formula	symmetry	case	method	strain-induced change in total energy [meV per atom]	longitudinal stress in uniaxial tension (+) or compression (−) [GPa]
CuNi4FeS8	F-43m, No. 216	uniaxial [111] strain of +2%	PET-OMAD-S (machine-learned potential)	2.142	2.383